First-principles data

Q: What does optB88-vdW//r2SCAN+rVV10 give for the reaction [C4H9O3P]H* + MoCl5 → [C4H9O3P]MoCl4* + HCl at a full inhibitor layer of butylphosphonic acid (bound by BuPO3H2 + H* → PC4H10O3* + H2; 5.1 per nm²), less one molecule per cell, on Si(100)-(2×1), with one H on each dimer atom (1.18 nm² cell) (remark: not checked against measurements)?
A: The overall reaction energy, separated reactants to separated products is 0.13 eV.

Task: estimate the r2SCAN+rVV10//rev-vdW-DF2 result for the reaction SiClI2* → SiClI* + I* on Si-terminated C54-TiSi2(111) (remark: not checked against measurements).
Answer: energy change of the surface reaction, each species adsorbed on its own -0.20 eV

Task: estimate the rev-vdW-DF2 result for cyclo[C(CHC)CHCHCHCHCH]_ads → cyclo[C(CHC)CHCCHCHCH]_ads + H_ads at the ruthenium (10-11) surface (remark: not checked against measurements).
Answer: energy change of the surface reaction, each species adsorbed on its own 0.23 eV

Task: estimate the rev-vdW-DF2 result for the bond scission of adsorbed NC(O)O that gives CO₂* and N* on copper (111) (remark: not checked against measurements).
Answer: energy change of the surface reaction, each species adsorbed on its own 0.26 eV

Task: estimate the rev-vdW-DF2 on r2SCAN+rVV10 geometries result for the reaction Si-O + NH3 → Si-NH2 + H-O of one molecule with one Si-O bond in Si₃₂C₁₆O₄₈H₃₂ supercell representing OSG (SiCOH) with one CH₂ bridge per three oxygen bridges (at one 1.62 Å bond picked as typical, with the attacked Si bonded to 4 O, and the leaving O to 2 Si at an angle of 136° to the bond) (remark: the same calculation in r2SCAN+rVV10 missed its lab check on reaction energies; the glass is a bond-switching model).
Answer: overall reaction energy from the free gas molecule and guest-free glass to the product (negative if downhill) 1.12 eV

Task: estimate the RPBE//r2SCAN+rVV10 result for the reaction 2 N (adatoms) → N2(g) (desorption of a group V dimer) at two adatoms in neighbouring hollows (bare N and bare N) on clean AlN(0001) with N adatoms (not counting the cost of moving one adatom there from the 2×2 pattern, 1.00 nm² cell) (remark: not checked against measurements).
Answer: E_rxn to fully separated products 2.60 eV

Q: What does HSE06-D3(BJ)//r2SCAN+rVV10 give for the etch step (*O)3Si(CH3) + F(g) → (*O)3Si(CH2•) + HF(g) (F• taking H) on hydroxylated low-cristobalite SiO₂(101) with 4.9 non-geminal silanols per nm² (1.63 nm² cell) (remark: not checked against measurements)?
A: The overall reaction energy, separated reactants to separated products is -1.33 eV, the ΔE_rxn (separated reactants → adsorbed products, before desorption) is -1.91 eV and the reaction energy of the product desorption step is 0.57 eV.

Task: estimate the optB88-vdW//rev-vdW-DF2 result for the reaction CH₂CHCH(CH₂)O* + O* → CH₂CH(O)CHCH* + OH* on the Mo(110) surface (remark: not checked against measurements).
Answer: energy change of the surface reaction, each species adsorbed on its own 0.55 eV

Q: What does r2SCAN+rVV10 give for the reaction [C4H9S]* + MoF6 → F* + [C4H9S]MoF5* at a full inhibitor layer of butanethiol (bound by BuSH → C4H9S* + ½ H2; 5.6 per nm²) on bare TiN(100) (1.78 nm² cell) (remark: not checked against measurements; in the adsorbed product the ligand only bridges to the surface; other bonds change too; the reference layer relaxed to a lower form)?
A: The E(adsorbed products) − E(separated reactants) is -1.74 eV.

Task: estimate the r2SCAN on r2SCAN+rVV10 geometries result for the reaction B-N + NH3 → B-NH2 + H-N of one molecule with one B-N bond in non-crystalline SiBCN with 8 atom % H (represented by Si₂₈B₂₄N₅₄C₈H₁₀) (at one 1.48 Å bond picked for a low transition state, with the attacked B bonded to 2 N and 1 C, and the leaving N to 2 B and 1 Si at angles of 102° and 112° to the bond) (remark: the same calculation in r2SCAN+rVV10 missed its lab check on reaction energies; the glass is a bond-switching model; other bonds change too; this glass's gap and easiest reactions may be those of defects; the molecule falls apart with next to no barrier).
Answer: overall reaction energy from the free gas molecule and guest-free glass to the product (negative if downhill) -0.99 eV

Q: What does optB88-vdW//rev-vdW-DF2 give for the reaction CH₃NH₂(a) → CH₂NH₂(a) + H(a) on RhSi(011) in the MnP structure with Si termination (axes b < a < c) (remark: not checked against measurements)?
A: The energy change of the surface reaction, each species adsorbed on its own is 0.53 eV.

Task: estimate the ωB97M-V//r2SCAN+rVV10 result for the reaction O-H* + HfCl4 → O-HfCl3* + HCl at a full inhibitor layer of benzenethiol (bound by PhSH + OH* → C6H5S* + H2O; 4.2 per nm²), less one molecule per cell, on amorphous HfO₂ film surface with an areal OH density of 6.7/nm² (1.19 nm² cell) (remark: not checked against measurements; one patch of a glass that a learned potential made).
Answer: overall reaction energy, separated reactants to separated products 0.46 eV

Q: What does rev-vdW-DF2 give for the reaction AlH(acac)* → AlH* + acac* on Ni(111) (acac: acetylacetonate) (remark: this method puts whole depositions too far uphill)?
A: The energy change of the surface reaction, each species adsorbed on its own is 1.40 eV.

Task: estimate the rev-vdW-DF2//r2SCAN+rVV10 result for the reaction Ru(EtCp)* + H2 → RuH* + EtCpH on amorphous WO3 with 4.1 OH per nm² (a model of tungsten's native oxide), carrying the product of O-H* + Ru(EtCp)2 → O-Ru(EtCp)* + EtCpH (1.46 nm² cell) (remark: not checked against measurements; one patch of a glass that a learned potential made; the reference surface relaxed to a lower form).
Answer: overall reaction energy, separated reactants to separated products 2.65 eV

Q: What does r2SCAN+rVV10//rev-vdW-DF2 give for hydrogen transfer from adsorbed SiHI₃ to the Si-terminated TiSi(210) surface (b < c < a setting) to form adsorbed SiI₃ (remark: not checked against measurements; an adsorbate has partly split)?
A: The energy change of the surface reaction, each species adsorbed on its own is -0.17 eV.

Task: estimate the optB88-vdW//rev-vdW-DF2 result for the elementary step *SiI₂N(C(CH₃)(NCH(CH₃)₂))(CH(CH₃)₂) → *iPr-amd + *SiI₂ on CoSi(100) (Co/Si-terminated) (iPr-amd: N,N'-diisopropylacetamidinate) (remark: not checked against measurements).
Answer: energy change of the surface reaction, each species adsorbed on its own -0.99 eV